Simulation summary

crystal & case & theory & remark & result \\
\hline
O_i near the a-HfO2/a-InGaZn4O7 interface & in a-HfO2, 1.6 Å from interface 2, bonded to 1 O when q = +2 and to 1 Hf + 1 In + 2 Zn when q = -2 & HSE & one site in one model; a metastable level; its depth differs with its charge; this method missed its lab check & thermodynamic charge-state transition energy (+1/0) measured from the valence band top of amorphous InGaZn4O7 1.95 eV; separation between the amorphous InGaZn4O7 conduction-band edge and the +1/0 trap level, EC − Et 0.52 eV; thermodynamic charge-state transition energy (+1/0) measured from the valence band top of amorphous HfO2 1.92 eV; separation between the amorphous HfO2 conduction-band edge and the +1/0 trap level, EC − Et 3.63 eV \\
O_i near the a-Al2O3/a-InGaZn4O7 interface & 0.1 Å inside a-Al2O3 from interface 1, coordinated by 2 O (q = +2) or by 2 Al and 3 Zn (q = -2) & HSE & one site in one model; a metastable level; the glass itself may hold the carrier; its depth differs with its charge; this method missed its lab check & thermodynamic charge-state transition energy (+2/+1) measured from the valence band top of amorphous InGaZn4O7 0.72 eV; separation between the amorphous InGaZn4O7 conduction-band edge and the +2/+1 trap level, EC − Et 1.76 eV; thermodynamic charge-state transition energy (+2/+1) measured from the valence band top of amorphous Al2O3 0.58 eV; separation between the amorphous Al2O3 conduction-band edge and the +2/+1 trap level, EC − Et 4.86 eV \\